Simulation summary

With PBE+D3(BJ), we obtain for a sheet of InGaSe2 (two layers, turned 180°, Se over In) (remark: doubtful) an ionization energy of 5.76 eV.
With DFT (LDA), we obtain for a two-dimensional crystal of MoTe2 (double layer, 180° relative rotation, Te facing a hollow of the other layer) an ionization energy of 5.08 eV.